Formula & Symmetry & Case & Method & Quadrupole coupling eQVzz/h of ⁶⁹Ga [MHz] & Net spin on the atom (in its Voronoi cell) [electrons] \\
\hline
wurtzite GaN & P63mc & Mn on Ga's site next to interstitial Be, charge +2, spin 2, about Cs symmetry, nucleus: Ga with 4 N at 1.93 to 1.97 Å, 3.2 Å from the atom with the most spin, mean of 2 alike & PBEsol on HSE06 geometries & 8.30 & 0.013 \\